DFT results

With HSE06, we obtain for rhodium at the hafnium position in monoclinic hafnium dioxide (net spin 1 μB at charge -2 and 0 μB at charge -3, in a metastable form at charge -2) (remark: such barriers missed their lab check, and real ones can be far lower) a classical activation energy for electron capture at charge -2, from the CC diagram of 0.12 eV and an electron capture barrier from Marcus theory (initial charge state -2) of 0.10 eV.
Calculations on Ga on Zn's site next to a vacancy of O in InGaZnO4 in P2/m (with its cations ordered, on the O site with 3 In + 1 Zn neighbours at a mean 2.12 Å, net spin 0 μB at charge +3 and 1 μB at charge +2) with DD-r2SCAN (remark: one charge is never the lowest (negative U); the pair isn't bound at some charges; from an extrapolated curve; such barriers missed their lab check, and real ones can be far lower) yield a classical activation energy for electron capture at charge +3, from the CC diagram of 0.02 eV, an electron capture barrier from Marcus theory (initial charge state +3) of 0.00 eV and a Marcus-theory energy barrier to hole capture, initial charge +2 of 1.15 eV.
Calculations on platinum at the silicon position in beta-trisilicon tetranitride (net spin 1 μB at charge -3 and 0 μB at charge -4) with HSE06 (remark: an unsure charge correction; such barriers missed their lab check, and real ones can be far lower) yield a classical activation energy for electron capture at charge -3, from the CC diagram of 0.03 eV, an electron capture barrier from Marcus theory (initial charge state -3) of 0.02 eV and a Marcus-theory energy barrier to hole capture, initial charge -4 of 2.28 eV.
Calculations on a vacancy of Si in Si2N2O in Cmc21 (net spin 1 μB at charge -1 and 0 μB at charge -2, in a metastable form at charge -1) with r2SCAN (remark: one charge is never the lowest (negative U); such barriers missed their lab check, and real ones can be far lower) yield a classical activation energy for electron capture at charge -1, from the CC diagram of 1.97 eV and a Marcus-theory energy barrier to hole capture, initial charge -2 of 0.18 eV.